Cs2OsF6 (space group P-3m1) | DFT-r2SCAN | nearest neighbours (Os–F) 1.95 Å | nearest neighbours (Cs–F) 3.14 Å
tetragonal LiPd2Tl (space group I4/mmm) | DFT-r2SCAN | states at the Fermi level per eV per atom of its element (Pd 4d) 0.13 | states at the Fermi level per eV per atom of its element (Tl 6s) 0.069 | states at the Fermi level per eV per atom of its element (Tl 6p) 0.43
hexagonal Hf3Co2RhGa3 (space group P-62m) | DFT-r2SCAN | mean Bader charge (Hf) 1.55 e | mean Bader charge (Co) -1.28 e | mean Bader charge (Rh) -1.23 e | mean Bader charge (Ga) -0.29 e
triclinic AgMg(CO3)2 (space group P-1) | DFT-r2SCAN | energy above hull 7 meV/atom | cohesive energy 5.24 eV/atom | density 4.04 g/cm³
cubic Cu3Co3Te2O12 (space group I213) | r2SCAN+U | energy above hull 4 meV/atom | density 6.14 g/cm³ | formation energy with spin-orbit coupling -1.125 eV/atom
monoclinic Li4YOsO6 (space group C2) | DFT-HSE06 | calculated band gap 2.9 eV
monoclinic Bi7Ti4TaO21 (space group C2) | DFT-HSE06 | calculated least direct gap 4.05 eV | calculated band gap with spin-orbit coupling 3.41 eV | calculated least direct gap with spin-orbit coupling 3.59 eV
orthorhombic Sr3RhSb2 (space group Pnma) | r2SCAN+rVV10 | plasma frequency 1.65 eV | rms Fermi velocity 2.78 ×10⁵ m/s | resistivity times mean free path 54.6 ×10⁻¹⁶ Ω m² | lowest plasma frequency 0.40 eV | highest plasma frequency 2.74 eV | resistivity times mean free path along best axis 20.7 ×10⁻¹⁶ Ω m²
orthorhombic La4AlSbN (space group Cmcm) | r2SCAN+rVV10 | net spin moment (with spin-orbit coupling) 0.71 μB per formula unit
tetragonal Ac2Mn2As2O3 (space group I4/mmm) | DFT-r2SCAN | energy of formation -2.2 eV/atom
Sr2YAlS5 (space group Cmc21) | r2SCAN shifted to the HSE06 gap | refractive index at 589 nm (along a) 2.32 | refractive index at 589 nm (along b) 2.28 | refractive index at 589 nm (along c) 2.29
tetragonal Ti5Ir4Cu (space group P4/mmm) | DFT-r2SCAN | colour CIELAB (L*) 71 | colour CIELAB (a*) 0.00 | colour CIELAB (b*) -4 | colour CIELAB (C*) 4
tetragonal Gd2Sc2Si2C (space group I4/mmm) | DFT-r2SCAN | mean Bader charge (Gd) 1.57 e | mean Bader charge (Sc) 1.60 e | mean Bader charge (Si) -2.10 e | mean Bader charge (C) -2.14 e
trigonal Sc2PBr2 (space group P-3m1) | r2SCAN+rVV10 | mean Bader charge (Sc) 1.69 e | mean Bader charge (P) -1.93 e | mean Bader charge (Br) -0.73 e
trigonal PdAuV2S4 (space group P-3m1) | DFT-r2SCAN (remark: metallic, and in good metals electrons carry most of the heat) | bulk over shear modulus 1.71 | longitudinal sound speed 4.83 km/s | transverse sound speed 2.77 km/s | mean sound speed 3.08 km/s | Debye temperature 360 K | minimum lattice thermal conductivity 0.89 W/(m K)
trigonal K3LiMo2O8 (space group P-3m1) | DFT-r2SCAN | energy of formation -2.3 eV/atom
hexagonal Mg3Rh (space group P63cm) | DFT-r2SCAN | mean Bader charge (Mg) 1.44 e | mean Bader charge (Rh) -4.32 e
orthorhombic VFe4Ga3 (space group Fmmm) | DFT-r2SCAN | mean Bader charge (V) 0.89 e | mean Bader charge (Fe) -0.17 e | mean Bader charge (Ga) -0.07 e
monoclinic In5Sn2Bi4 (space group P2/m) | r2SCAN+rVV10 | colour CIELAB (L*) 89 | colour CIELAB (a*) 0.00 | colour CIELAB (b*) 1 | colour CIELAB (C*) 1
LaAu2Zn4 (space group P42/mnm) | DFT-r2SCAN | resistivity times mean free path along worst axis 23.1 ×10⁻¹⁶ Ω m²
PtSnP (space group P21/c) | DFT-r2SCAN | calculated band gap 0.0 eV
Rb2MoSe4 (space group Pnma) | r2SCAN+rVV10 | nearest neighbours (Mo–Se) 2.30 Å | nearest neighbours (Rb–Se) 3.38 Å
hexagonal perovskite Ba3MgSb2O9 | DFT-r2SCAN | quadrupole coupling size (Sb) 28.0 MHz | highest NQR line (Sb) 8.40 MHz
rhombohedral NiTeSe2 (space group R-3m) | DFT-r2SCAN | bulk modulus 70 GPa